[DFT (r2SCAN)] amorphous oxide with a metal composition of In:Ga:Zn = 1:1:2, O atom (bonded to 1 In, 1 Ga and 1 Zn; to 1 In, 1 Ga and 2 Zn without the defect; 2.84 Å from the defect) at an O vacancy (charge +2; the missing O was bonded to 1 In and 3 Zn; nearest metals In at 2.1 Å, Zn at 2.3 Å, Zn at 2.5 Å, Zn at 2.8 Å and Ga at 3.4 Å) (remark: not checked against measurements; a learned potential made the glass; without the cell's charged background, about 0.2 eV higher per unit of positive charge; with the core hole its sign may differ): initial-state O 1s core-level shift (CLS) from the mean O binding energy in the defect-free film = 0.10 eV, ΔE_B(O 1s, initial state) with respect to the same site in the defect-free cell = -0.03 eV
[RPBE//rev-vdW-DF2] loss of the N(CH₃)₂ ligand from Mo(N(CH₃)₂)* to the Mo(111) surface, leaving Mo*: E_a from the adsorbed reactant = 1.29 eV
[DD-PBE0 on HSE06 geometries] bixbyite indium sesquioxide (Ia-3), manganese substitutional on indium, charge 0, spin 2, on the In site with 6 O at a mean 2.19 Å, about C2 symmetry, nucleus: In with 6 O at 2.13 to 2.28 Å, 3.77 Å from the atom with the most spin, mean of 2 alike: quadrupolar coupling constant C_Q of ¹¹⁵In = 173 MHz, local spin population from Voronoi analysis = 0.002 electrons
[RPBE//rev-vdW-DF2] CH₃C(O)CHCCH₂* → CH₃C(CH)O* + CH₂C* on Si-terminated NiSi₂(111): E_a from the adsorbed reactant = 1.38 eV, transition-state energy referenced to the vapor-phase reactant = -0.16 eV
[ωB97X-D3(BJ)] gaseous SnMe(CF3), name: methyl(trifluoromethyl)tin: Sn Hirshfeld charge = 0.41 e, charge on the methyl ligand from Hirshfeld population analysis = -0.14 e, total Hirshfeld charge of the CF₃ fragment = -0.27 e
[r2SCAN+rVV10] polar o-HfO₂ with 3.12% of the cations replaced by Ca and 1.56% of the O sites left vacant as compensation, (001) film, -2% biaxial strain, Hf₃₁CaO₆₃ SQS cell, homogeneous polarization switching via the tetragonal phase (remark: this method missed its lab check; real films switch at far lower fields): forward-switching intrinsic E_c, from the steepest gradient of the energy–polarization path = 15.3 MV/cm, intrinsic E_c from the steepest slope of the path (backward) = 12.6 MV/cm
[PBE0-D3(BJ)//ωB97X-D3(BJ)] the gas-phase dissociation HfCl3(NEtMe) → HfCl2(NEtMe) + Cl (remark: not checked against measurements): bond dissociation energy at 0 K = 5.28 eV
[r2SCAN ΔSCF on HSE06+D3(BJ) geometries] amorphous HfO₂/monolayer WSe₂ stack, Hf atom (bonded to 8 O at 1.93 to 2.74 Å; 1.9 Å from the defect's centre; 2.9 Å into the amorphous HfO2 from the interface) at an O dangling bond (backed by two Hf) (charge -1; 1.5 Å into the amorphous HfO2 from the interface) in a stack (remark: atoms' shifts narrowly missed their lab check; one small model of the interface; the frozen core made Hf's shifts 21% too large in test molecules): ΔBE(Hf 4f) vs. the interior mean of defect-free amorphous HfO₂ = 0.08 eV